| Compound | Symmetry | System | measured | Method | Remark | Calculated electronic band gap [eV] |
|---|---|---|---|---|---|---|
| Zn8Se4Te3S | R3m, #160 | - | - | PBEsol | - | 0.64 |
| Al3RuTa2 | P63/mmc, #194 | (10-10) surface plane, 13.3 Å film | - | r2SCAN+SOC | - | 0.00 |
| Cu4Pd5W | P4/mmm, #123 | (110) surface plane, 7.9 Å film | - | HISS | - | 0.00 |
| CoAuS2 | P2/c, #13 | - | - | PBEsol | - | 0.00 |
| Ge3S2Se4 | - | nanosheet | - | HSE06 | doubtful: the result may owe much to the strain of another method's geometry | 0.19 |
| HfTi3Mn2 | P4/mmm | (101) surface, 8.6 Å film | - | r2SCAN | doubtful | 0.00 |
| TiSiO4 | - | slab cut parallel to the (010) plane, about 9 Å thick (on the ordered crystal's own axes) | - | HISS | - | 4.81 |
| LaO2 | C2/m, #12 | (010) surface plane, 4.1 Å film | - | HSE06 | - | 4.14 |
| AlPtCa | - | slab cut parallel to the (100) plane, about 7 Å thick | - | HISS+SOC | - | 0.00 |
| GaAgAuSc | F-43m, #216 | - | - | HSE06 | - | 0.00 |
| Li3SbO4 | P2/c | - | - | B1WC | - | 4.95 |
| Cu5Pt | P4/mmm, #123 | - | - | HSE06 | - | 0.00 |
| Zn12Sb5As3O24 | P1, #1 | - | - | r2SCAN | - | 3.67 |
| Pd4RhCa5 | P4/mmm, #123 | (110) surface plane, 7.4 Å film | - | PBEsol | - | 0.00 |
| Sn2CaO3 | Pnma, #62 | nanosheet, 2 layers | - | HSE06+D3 | - | 2.50 |
| CaO2 | C2/c, #15 | (010) surface plane, 3.5 Å film | - | HISS | - | 5.41 |
| AcCsS2 | R3m, #160 | (11-20) surface plane, 6.6 Å film | - | mBEEF | - | 2.40 |
| GaAuGeSe4 | C2, #5 | - | - | HSE06 | - | 1.65 |
| Hg3STe2 | Cm | - | - | HSE06 | - | 0.00 |
| YRh2Ga2 | P4/nmm | (100) surface, 6.3 Å film | - | r2SCAN | - | 0.00 |
| NiAuSn2 | Pmmn | (100) surface, 3.8 Å film | - | HSE06 | - | 0.00 |
| half-Heusler SnAuEr | F-43m, #216 | - | - | PBEsol+U | - | 0.00 |
| Mg6RhAg2 | P-3m1 | - | - | BEEF-vdW | - | 0.00 |
| Co3MoTi4 | P4/mmm, #123 | - | - | HSE12 | - | 0.00 |
| SnIn2CdAs3P | Cm, #8 | - | - | r2SCAN+D3(BJ) | - | 0.21 |
| pyrite-type PbO2 | - | (001) surface plane, 8.1 Å film | bulk PbO2 (β, P42/mnm): optical gap 1.7 eV | LDA | - | 0.31 |
| VFe2C | Pna21 | - | - | PBEsol | - | 0.00 |
| CaNi2Ga | P63/mmc | (10-10) surface, 7.1 Å film | - | HISS | - | 0.00 |
| GeBi2S2Te2 | R3m | - | - | HSE06 | - | 1.22 |
| antiperovskite Sr3GeO | Pnma, #62 | (100) surface plane, 10.6 Å film | - | HISS+SOC | - | 0.36 |
| KCs2I3 | P-3m1, #164 | (11-20) surface plane, 7.9 Å film | - | HSE12s | - | 4.16 |
| CuSc2S | Cmcm, #63 | (110) surface plane, 10.5 Å film | - | HSEsol | - | 0.00 |